DFT results

crystal  space group  case  method  remark  result
PdHF6  C2/m  neutral vacant Pd site, simulation box of 32 atoms  DFT (r2SCAN)  -  density of states within about 0.4 eV of the Fermi level 0.872 states/eV per atom
GeSi5  Pmn2_1  (100) slab, slab thickness 7.7 Å, H-passivated  DFT (r2SCAN)  -  electron affinity 3.40 eV
Cs3K2AuAs2 (cesium potassium gold arsenide)  R-3m  neutral Ar at an interstitial site, 32-atom supercell, elemental reference states  r²SCAN+D4  -  formation energy 1.50 eV
Fr2Pd3Te4 (francium palladium telluride)  Fmmm  -  DFT (r2SCAN)  -  mean electron effective mass 0.63 electron masses
CaBi2O4  Fdd2  (010) surface, 11.9 Å film  DFT (r2SCAN)  doubtful: it includes the strain energy of another functional's geometry  surface energy 0.46 J/m²
CuAl2-type Ta2Ni  -  Ge replacing Ni, substitution level 1/8  DFT (r2SCAN)  -  substitution energy -0.54 eV
Fr2PoCl4Br2  I4/mmm  neutral vacant Br site, simulation box of 36 atoms  B1WC  doubtful  theoretical widest gap near the Fermi level 1.626 eV
ZrAgAl intermetallic  I4mm  (110) slab, 10.7 Å thick layer  DFT (r2SCAN)  -  work function 3.99 eV
Sc4CSe2S  I-4m2  -  BEEF-vdW  -  volume 18.3 Å³ per atom
Li2PdTeO6  R3  Sb replacing Te, substitution level 1/4  r²SCAN+rVV10  -  substitution energy 0.44 eV
CoC4N2H8O4  C2/m  sheet, 2 layers  r²SCAN+D3(BJ)  doubtful: two programs disagree under rVV10  theoretical band gap 1.48 eV
SnClI  Pnma  neutral vacant Sn site, simulation box of 24 atoms  r²SCAN+rVV10  -  mean outward shift of the defect site's first shell of neighbours 0.046 Å; largest shift of a host atom 1.007 Å
ZrNbAlC (zirconium niobium aluminum carbide)  P-3m1  -  DFT (LDA)  -  density of states within about 0.4 eV of the Fermi level 0.398 states/eV per atom
La2Pt2In intermetallic  P4/mbm  -  HSE03  -  density of states within about 0.4 eV of the Fermi level 0.534 states/eV per atom
Cs3H2F  Immm  (001) slab, 19.6 Å thick layer  r²SCAN+D3(BJ)-ATM  -  theoretical band gap 2.69 eV
H8CdC4N6S4  P-1  neutral C vacancy (2-fold site), 46-atom cell  r²SCAN+D3(BJ)  -  net spin moment of the cell 2 μB; largest spin moment on one atom 0.711 μB